Calculated properties

Crystal & Space group & System & Functional & Remark & Formation energy from the elements [eV atom⁻¹] \\
\hline
Hg$_{2}$GeSe$_{4}$ & I$\bar{4}$2m & - & DFT-PBEsol & - & -0.24 \\
CdHg$_{3}$Zn$_{4}$S$_{8}$ & P3m1 & - & r2SCAN+rVV10 & - & -0.68 \\
monoclinic NaSbS$_{2}$ & C2/c & started as P-1 & DFT-PBEsol & - & -0.72 \\
SrZnS$_{2}$O$_{8}$ & P$\bar{3}$ & - & DFT-PBEsol & - & -1.92 \\
WOs$_{2}$Ga & P4/mmm & - & vdW-DF3-opt1 & doubtful: it includes the strain energy of another functional's geometry & 0.03 \\
Ti$_{2}$SnSSe$_{5}$ & P3m1 & - & r2SCAN+D3(BJ) & - & -1.03 \\
Ni5CdP & P4/mmm & - & OFR2 & - & -0.20 \\
Mg$_{3}$Y$_{2}$Co$_{2}$ & C2/m & - & DFT-PBEsol & - & -0.11 \\
BiNS2F6 & Cmmm & - & rev-vdW-DF2 & - & -1.30 \\
Y$_{3}$Rh$_{2}$PtIn$_{3}$ & P$\bar{6}$2m & - & DFT (LDA) & doubtful: it includes the strain energy of another functional's geometry & -0.85 \\
SrMgAg$_{2}$In$_{2}$ & P$\bar{3}$m1 & - & TM & - & -0.24 \\
CaC4O4 & I41/amd & - & DFT-r2SCAN & - & -1.28 \\
NbZrN$_{2}$ & C2/m & - & DFT-PBEsol & - & -1.60 \\
SrLaAsSe & C2 & - & DFT-HSE06 & - & -1.97 \\
B20 CoGe & - & - & optPBE-vdW & - & -0.15 \\
Cs$_{2}$IrF$_{6}$ & P$\bar{3}$m1 & - & DFT (LDA) & doubtful: it includes the strain energy of another functional's geometry & -2.38 \\
Ta$_{2}$V$_{2}$Si$_{4}$As$_{3}$P & I4mm & - & r2SCAN+SOC & - & -0.50 \\
MnPd$_{2}$Li & Fm$\bar{3}$m & - & DFT-PBEsol & - & -0.28 \\
C$_{7}$H$_{3}$F$_{2}$N & P2$_{1}$/m & - & r2SCAN+D3(BJ) & - & -0.28 \\
Cs$_{4}$CdSc$_{2}$Cl$_{12}$ & R$\bar{3}$m & - & rSCAN & doubtful: it includes the strain energy of another functional's geometry & -2.26 \\
CeFe2Zn3 & P6/mmm & - & DFT (LDA) & - & -0.08 \\
La2Sc6SbAs7 & Imm2 & - & SevenNet-l3i5 (machine-learned potential) & - & -1.31 \\
KScSSe & R3m & - & DFT-PBEsol & - & -1.71 \\
Sc$_{6}$RuTe$_{2}$ & P$\bar{6}$2m & - & OFR2 & - & -0.76 \\